Simulation summary

gallium nitride, Sc_Ga-Li_i complex, charge +1, atom: Li with 3 N at 1.90 to 1.94 Å and 6 Ga at 2.29 to 2.42 Å, part of the defect by r2SCAN meta-GGA → Bader charge of Li (ground state) 0.80 e
monoclinic hafnium oxide (P2_1/c), Si_Hf-Li_i complex, charge -1, atom: Li with 5 O at 1.95 to 2.23 Å, 1 Si at 2.21 Å and 4 Hf at 2.65 to 2.81 Å, part of the defect by r2SCAN meta-GGA → Bader charge of Li (ground state) 0.82 e